Formula & Symmetry & System & Functional & Calculated widest gap near the Fermi level [eV] & Calculated gap between filled and empty levels [eV] \\
\hline
SrCaMgPSb & Cc, #9 & Sr_Mg⁰ center, 30-atom supercell & WC & 0.940 & 0.940 \\